{"formula": "CsKUBr6", "sg": "F-43m", "xc": "r2SCAN", "largest single-site spin moment (m_max) [μ_B]": 1.994}